| Formula | Symmetry | System | Theory | Atomic volume [Å^3/atom] |
|---|---|---|---|---|
| lithium gallium niobium oxide (LiGaNb$_2$O$_6$) | Pmm2 | at 8 GPa | PET-OMat-S (machine-learned potential) | 11.5 |
| In3AlN4 | Pm | +1% uniaxial strain along [100] | r²SCAN | 14.3 |